Calculated properties

| Formula | Symmetry | System | Method | Remark | V/N [A^3/atom] |
|---|---|---|---|---|---|
| Ag3 Zn1 | P6₃/mmc, #194 | - | optPBE-vdW | - | 17.3 |
| SrAlF6 | Fm-3m | +1.2% biaxial strain in the (001) plane | HSE06 hybrid DFT | - | 19.1 |
| Al1 Au3 Ga2 O6 | C2/m, #12 | - | HISS | - | 11.6 |
| In1 Pd1 Pt1 Y1 | F4̄3m, #216 | - | DFT-LDA | - | 18.2 |
| Ni6 Sb1 Ta1 | Cmmm, #65 | - | r2SCAN meta-GGA | - | 12.2 |
| In1 Ni2 Ti3 | P4/mmm, #123 | - | SOGGA11 | - | 16.4 |
| Au1 Ni1 P1 | P4/nmm, #129 | - | revTPSS | - | 13.9 |
| Ga6 P1 Sb5 | Pmm2, #25 | - | PET-OMat-S (machine-learned potential) | - | 28.3 |
| lanthanum arsenate (LaAsO₄) | I4₁/amd, #141 | - | vdW-DF-cx | - | 15.2 |
| Ge1 Mo3 Pt1 Si3 | P4mm, #99 | - | DFT (PBEsol) | - | 14.0 |
| ordered SnS₀.₂₅Se₀.₅Te₀.₂₅ | C2/m, #12 | - | r2SCAN+SOC | - | 27.7 |
| Hf1 Mg1 O6 Sc2 | R3̄, #148 | - | r2SCAN meta-GGA | - | 12.0 |
| Te4 Ti3 | R3̄m, #166 | - | r2SCAN+rVV10 | - | 26.3 |
| Ba2Mn4Pb3Ge | Amm2 | - | r2SCAN meta-GGA | not the ground state | 27.3 |
| antiperovskite Y₃SnC | - | - | HISS | - | 23.2 |
| LaZnAsO | R-3m | - | r2SCAN meta-GGA | - | 19.5 |